{"compound": "MoO(OH)Cl2* → MoOCl2* + OH* on Si-terminated tetragonal MoSi2(112)", "method": "rev-vdW-DF2", "remark": "this method missed its lab check", "activation energy (Ea) relative to the adsorbed reactant state [eV]": 0.12}
{"compound": "fluorine-passivated Si(100)-2×1 surface with a single F on every dimer atom", "system": "surface Si atom (bonded to 2 Si, and to O of the adsorbate; 1.4 Å below the adsorbate-free surface's top heavy atom) beside intact adsorbed MoO2Cl2, θ = 0.85 nm⁻²", "method": "r2SCAN ΔSCF on r2SCAN+rVV10 geometries", "remark": "its lab check passed, but had no case like this; a bond of the surface opens", "EB(Si 2p3/2) (adsorbate-free surface E_vac = 0, calibrated to one experimental line) [eV]": 106.14, "binding energy offset of the silicon 2p3/2 photoemission peak from the substrate's own peak [eV]": 0.60, "Si 2p3/2 BE shift from the substrate line (initial-state part only) [eV]": 0.28, "final-state relaxation term in BE(Si 2p3/2) − BE(substrate Si 2p3/2) [eV]": 0.32}